Within HSE06 ΔSCF on r2SCAN geometries, Zr on the Al site adjacent to C on the N site in AlN (charge 0, atom: Al with 3 N at 1.90 Å and 1 C at 1.92 Å, 1.9 Å from the defect) (remark: such values missed their lab check, which had only other elements) is found to have an Al 2p core-level shift relative to the perfect crystal of -0.58 eV.
Within HSE06 ΔSCF, an Al atom (bonded to 3 O at 1.74 to 1.80 Å and 1 N at 1.80 Å; bonded to the added N; 0.4 Å into the amorphous Al2O3 from the interface) at an O vacancy with added N (charge -1; 0.1 Å into the amorphous In3GaZn2O8 from the interface) in a stack of amorphous Al2O3 on amorphous In3GaZn2O8 (remark: atoms' shifts narrowly missed their lab check; one small model of the interface; the frozen core made Al's shifts 12% off in test molecules) is found to have a core-level shift (CLS) of Al 2p from its mean binding energy inside the pristine (defect-free) amorphous Al2O3 of -0.99 eV.
An Al atom (bonded to 4 O at 1.77 to 1.87 Å and 1 P at 2.64 Å; bonded to the added P; 1.5 Å into the amorphous Al2O3 from the interface) at a Si dangling bond (backed by two Si and one O) with P in place of the Si (charge -2; 0.5 Å into the Si from the interface) in a stack of Al2O3-on-silicon system with (001) substrate orientation was studied in r2SCAN ΔSCF on HSE06 geometries (remark: atoms' shifts narrowly missed their lab check; one small model of the interface; includes a wider rearrangement of the stack; the defect has rebonded away from its first site; the frozen core made Al's shifts 12% off in test molecules), where its ΔBE (Al 2p, same atom, with defect minus without) equals -1.21 eV.
Within PBEsol ΔSCF on HSE06 geometries, an Al atom (bonded to 5 O at 1.82 to 2.05 Å; 2.2 Å from the defect's centre; 2.1 Å into the amorphous Al2O3 from the interface at the Ga face (0001) of GaN) at an O vacancy (charge 0; 1.1 Å into the amorphous Al2O3 from the interface at the Ga face (0001) of GaN) in a stack of Al2O3 layer on the (0001) surface of GaN (remark: atoms' shifts narrowly missed their lab check; one small model of the interface; the glass has partly ordered; the frozen core made Al's shifts 12% off in test molecules) is found to have a core-level shift (CLS) of Al 2p from its mean binding energy inside the pristine (defect-free) amorphous Al2O3 of 0.04 eV, an initial-state component of the Al 2p binding-energy shift, referenced to the average peak position inside the pristine a-Al2O3 of 0.37 eV and a screening contribution to the Al 2p binding-energy shift with respect to the average inside the a-Al2O3 without the defect of -0.33 eV.
Y on Al's site next to interstitial H in alpha-Al2O3 (R-3c) (charge -1, atom: Al with 1 H at 1.59 Å and 6 O at 1.91 to 2.10 Å, 1.6 Å from the defect) was studied in r2SCAN ΔSCF (remark: such values missed their lab check, which had only other elements), where its Al 2p core-level shift relative to the perfect crystal equals -0.54 eV, its initial-state term of ΔEB(Al 2p) (defective minus perfect crystal) equals -0.33 eV and its final-state relaxation contribution to the Al 2p BE shift from the perfect-lattice value equals -0.21 eV.
O on the As site adjacent to O on the As site in AlAs (charge +2, atom: Al with 2 O at 1.89 Å and 2 As at 2.58 Å, 1.9 Å from the defect) was studied in r2SCAN ΔSCF (remark: such values missed their lab check, which had only other elements; one k-point can split like atoms by about 0.3 eV), where its Al 2p core-level shift relative to the perfect crystal equals 2.25 eV, its initial-state term of ΔEB(Al 2p) (defective minus perfect crystal) equals 1.88 eV and its final-state relaxation contribution to the Al 2p BE shift from the perfect-lattice value equals 0.37 eV.
An Al atom (bonded to 4 O at 1.70 to 1.89 Å; 2.9 Å from the defect's centre; 3.2 Å into the amorphous Al2O3 from the interface) at an O vacancy with added 2 H (charge +2; 0.4 Å into the amorphous Al2O3 from the interface) in a stack of amorphous Al2O3 on amorphous SiO2 was studied in HSE06 ΔSCF (remark: atoms' shifts narrowly missed their lab check; one small model of the interface; includes a wider rearrangement of the stack; the frozen core made Al's shifts 12% off in test molecules), where its core-level shift (CLS) of Al 2p from its mean binding energy inside the pristine (defect-free) amorphous Al2O3 equals 1.50 eV.
Within r2SCAN ΔSCF on HSE06 geometries, an Al atom (bonded to 4 O at 1.77 to 1.85 Å and 1 Cl at 2.36 Å; bonded to the added Cl; 0.3 Å into the amorphous InGaZnO4 from the interface) at an O vacancy with added 2 Cl (charge 0; 0.4 Å into the amorphous InGaZnO4 from the interface) in a stack of a-Al2O3/a-InGaZnO4 stack (remark: atoms' shifts narrowly missed their lab check; one small model of the interface; includes a wider rearrangement of the stack; the frozen core made Al's shifts 12% off in test molecules; the band offset between the layers probably has the wrong sign) is found to have a core-level shift (CLS) of Al 2p from its mean binding energy inside the pristine (defect-free) amorphous Al2O3 of -0.38 eV.
Within PBEsol ΔSCF on r2SCAN geometries, a H interstitial defect adjacent to F on the O site in rhombohedral LaAlO3 (R-3c) (charge 0, atom: Al with 1 H at 1.80 Å, 5 O at 1.85 to 1.97 Å and 1 F at 2.41 Å, 1.8 Å from the defect) (remark: such values missed their lab check, which had only other elements) is found to have an Al 2p core-level shift relative to the perfect crystal of 0.01 eV.
An Al atom (bonded to 4 O at 1.78 to 1.90 Å and 1 Mo at 3.14 Å; 2.2 Å from the defect's centre; 2.4 Å into the amorphous Al2O3 from the electrode's outer plane) at an O vacancy (1.2 Å outside the electrode's outer plane) in a stack of amorphous Al2O3 film with Mo(110) top and bottom electrodes and 6.2 × 10¹⁴ cm⁻² of extra oxygen was studied in PBEsol ΔSCF on r2SCAN geometries (remark: atoms' shifts narrowly missed their lab check; one small model of the interface; the stack has a lower, rebuilt form; the shift's zero is unsure by a few tenths of an eV; the frozen core made Al's shifts 12% off in test molecules), where its Al 2p core-level shift relative to the mean binding energy 3 to 5.5 Å from the metal in defect-free amorphous Al2O3 equals -1.04 eV, its Al 2p ΔBE, initial-state part (ref. mean line 3–5.5 Å from the metal in defect-free a-Al2O3) equals -0.20 eV and its final-state contribution to the Al 2p core-level shift relative to the average line 3 to 5.5 Å from the metal in defect-free amorphous Al2O3 equals -0.84 eV.
Within PBEsol ΔSCF on HSE06 geometries, an Al atom (bonded to 3 O at 1.70 to 1.80 Å and 1 In at 2.79 Å; 1.9 Å from the defect's centre; 2.6 Å into the amorphous Al2O3 from the interface) at an O vacancy (charge 0; 0.8 Å into the amorphous Al2O3 from the interface) in a stack of Al2O3-covered, cation-terminated In0.5Ga0.5As(001) (remark: atoms' shifts narrowly missed their lab check; one small model of the interface; the alloy is an ordered stand-in; atoms move off their sites; the frozen core made Al's shifts 12% off in test molecules) is found to have a core-level shift (CLS) of Al 2p from its mean binding energy inside the pristine (defect-free) amorphous Al2O3 of -0.68 eV, an initial-state component of the Al 2p binding-energy shift, referenced to the average peak position inside the pristine a-Al2O3 of 0.24 eV and a screening contribution to the Al 2p binding-energy shift with respect to the average inside the a-Al2O3 without the defect of -0.92 eV.